Calculated properties

* copper(III) fluoride (P6322, #182), -2% biaxial strain parallel to (10-10): PBEsol (remark: without LO-TO splitting) highest-frequency Γ mode without LO–TO splitting 533 1/cm